Computed values

PBEsol predicts that a (110)-oriented surface of tetragonal AlPtRuTi (space group P4mm, #99) (film thickness 4.4 Å) has a surface formation energy of 1.89 J m-2.
r2SCAN gives a (110)-oriented surface of triclinic SnPdAg2F8 (space group P-1, #2) (film thickness 11.2 Å) a surface formation energy of 0.13 J m-2.
r2SCAN gives the (11-20) surface of CaLa2Ir (space group R-3m) (8.3 Å film) a surface formation energy of 0.81 J m-2.
r2SCAN+rVV10 predicts that a (100)-oriented surface of monoclinic GaI2 (space group C2, #5) (film thickness 12.4 Å) has a surface formation energy of 0.14 J m-2.
HSE06 gives a (101)-oriented surface of tetragonal Co2Fe3 (space group P4/mmm, #123) (film thickness 11.0 Å) (remark: doubtful: it includes the strain energy of another functional's geometry) a surface formation energy of 2.71 J m-2.
r2SCAN gives the (100) surface of IrAlO4 (space group Cmmm) (6.2 Å film) a surface formation energy of 2.19 J m-2.
PBEsol predicts that the (001) surface of TaV2N (space group C2/m) (11.3 Å film) has a surface formation energy of 3.81 J m-2.
PBEsol predicts that the (10-10) surface of YRh4Ga2Al (space group R-3m) (6.2 Å film) has a surface formation energy of 1.90 J m-2.